At the BEEF-vdW level, Mg3Y3PdAgAl (P-6) shows a volume of 23.3 Å³/atom.